Calculated properties

According to DFT-r2SCAN, tetragonal YScIn2N4 (space group I-4m2) (+1.5% (001) biaxial strain) has a (001) out-of-plane strain of -1.207 %.

At the SevenNet-l3i5 (machine-learned potential) level, tetragonal AgMn2GaTe4 (space group I-42m) (lattice parameters set to AgMn2InTe4 values) (remark: without LO-TO splitting) shows a highest optical phonon frequency at Γ of 181 cm-1.

At the BEEF-vdW level, cubic MgYAu4 (space group F-43m) shows a theoretical energy band gap of 0.0 eV.

According to DFT-PBEsol, Lu2Hf2O5Se2 (space group I4/mmm) (on the lattice of La2Hf2O5Se2) has a total (electronic + ionic) dielectric constant of 32.

At the HSE03 level, tetragonal Mn2PtGe (space group P4/mmm) shows a DOS within ~0.2 eV of E_F of 0.330 states/eV per atom, a DOS spin polarization near E_F of -5.85 % and a largest atomic spin magnetic moment of 4.326 μ_B.

At the rVV10 level, Pd2Te2I3Br (space group Pm) shows a cell volume per atom of 31 Å3/atom.

According to DFT (LDA), monoclinic HfTeSe (space group C2/m) (at 6 GPa) has a DOS within ~0.2 eV of E_F of 0.202 states/eV per atom.

At the GFN1-xTB (tight binding) level, tetragonal ordered GaP0.8Sb0.2 (space group I-4m2) shows a cell volume per atom of 24 Å3/atom.